DFT results

r2SCAN on HSE06 geometries gives C$_\text{O}$ in alpha-alumina (charge 0, spin 1, about C2 symmetry, nucleus: Al with 5 O at 1.86 to 1.99 Å and 1 C at 1.94 Å, 1.94 Å from the atom with the most spin, mean of 2 alike) (remark: the isotropic part lacks core polarization) an a$_{iso}$(²⁷Al) of -2.01 MHz and a ²⁷Al anisotropic hyperfine constant b (A∥ = a + 2b) of 3.21 MHz.